DFT results

Formula  Space group  System  Functional  Remark  Result
zinc substituting for gallium at the 180-degree domain wall on (10-10) in wurtzite GaN  -  zigzag inversion domain wall IDB*, defect charge -1, one defect in every 99 Å² of wall plane  r²SCAN on r²SCAN+rVV10 geometries  not checked against measurements; uncorrected for its images' field, which can attract the wall  defect–domain-wall binding energy (positive = attractive) 0.061 eV; abs(ΔE) between the two domains 0.000 eV
isolated neutral Ni–Pb atom pair  -  lowest-energy state found, separate α and β spatial orbitals  scalar-relativistic r²SCAN  -  excess of α over β electrons at an interatomic distance of 0.35 Å 4; excess of α over β electrons at an interatomic distance of 0.4 Å 2; excess of α over β electrons at an interatomic distance of 0.45 Å 2; excess of α over β electrons at an interatomic distance of 0.5 Å 2; excess of α over β electrons at an interatomic distance of 0.6 Å 2; excess of α over β electrons at an interatomic distance of 0.7 Å 2
Mg,W-codoped polar orthorhombic Hf0.5Zr0.5O2 (Pca2₁) with 3.12% Mg and 3.12% W on the cation sites  -  zero external stress, random alloy modelled by one Hf15Zr15MgWO64 SQS  r²SCAN+rVV10  not checked against measurements  ⟨ε_∞⟩ 4.93
elementary step AlH* → Al* + H* on Al/Ni-terminated NiAl(110)  -  -  harmonic transition-state theory on optB88-vdW//rev-vdW-DF2  the same calculation in rev-vdW-DF2 missed its lab check on barriers  200 °C forward rate constant, log10(k/s⁻¹) 6.7; 300 °C forward rate constant, log10(k/s⁻¹) 7.8; 400 °C forward rate constant, log10(k/s⁻¹) 8.6; log10 of the reverse rate constant in s⁻¹ at 300 °C, per site at unit coverages 11.0
unsupported 6-cation-layer HfO2 (101) slab cleaved from the tetragonal P42/nmc phase  -  indexed on a 3.6 × 3.6 × 5.2 Å cell, bare, doped with 1 Ti for Hf per 45 Å² cell, dopants in the second cation layer  LDA on r²SCAN+rVV10 geometries  not checked against measurements; the doped film is only metastable  solution energy with chemical potentials set by rutile TiO2 and m-HfO2 0.100 eV per Ti; ΔE_vac(doped) − ΔE_vac(undoped) with ΔE_vac taken as dopant-side face minus far face -0.01 eV
bare m-HfO2(-111) with adsorbed SiH4  -  molecularly adsorbed at 0.76 per nm²  ωB97M-V//r²SCAN+rVV10  not checked against measurements; at best metastable, as a reacted form is lower in r2SCAN+rVV10  energy of adsorption, negative when adsorption is favorable -0.79 eV
SrIn3  P63/mmc  r2SCAN structure  HSE06 + Boltzmann transport with a constant relaxation time  the same calculation in r2SCAN missed its lab check on Hall coefficients for a constant mean free path  weak-field ordinary Hall coefficient at 295 K with the magnetic field along the a axis 0.525 ×10⁻¹⁰ m³/C; 295 K low-field ordinary Hall coefficient (B along c, electrons negative, holes positive) 6.16 ×10⁻¹⁰ m³/C; ordinary Hall coefficient R_0 in the weak-field limit at 295 K, averaged over directions (negative for electron-like carriers) 2.40 ×10⁻¹⁰ m³/C
substrate-free ZrO2 film with a thickness of 8 cation layers, cut parallel to the (101) plane of the polar Pca21 crystal  -  polar axis along c, 1 NH3 adsorbed on each surface per 37 Å² cell  PBEsol on r²SCAN+rVV10 geometries  not checked against measurements; includes the effect of the field from its faces' net charge; it may have no barrier to the lower form; only metastable  surface excess energy per unit area relative to the parent crystal and gaseous NH3 at 0 K, averaged over both sides 1.195 J m-2; total energy referenced to the bulk monoclinic (P21/c) crystal and isolated NH3 molecules at T = 0 K 398.1 meV per cation; total-energy change on adsorption per NH3 added to the pristine slab (negative if stabilizing) -1.362 eV